Within rev-vdW-DF2, the band of the Si-O stretch of OH bonded to Si (mixed with the bend of OH bonded to Si; motion of the slab's own bonds; 5 modes per cell) at the reacting site after the step Ta-O-H* + HfCl4 → Ta-O-HfCl3* + HCl (earlier: TaCl5 binds at O-H and loses Cl as HCl, then H2O replaces the grafted group's Cl with OH, releasing HCl (four times)) on α-cristobalite SiO2(101) with 4.9 single silanols per nm² (1.6 nm² cell) (remark: such values missed their lab check in r2SCAN+rVV10; the product may have lower forms) is found to have a harmonic wavenumber (intensity-weighted mean) of 910 cm-1.